{"formula": "magnesium cadmium sulfide (Mg4CdS5)", "sg": "I4/m", "xc": "r²SCAN+rVV10", "computed energy gap [eV]": 2.54}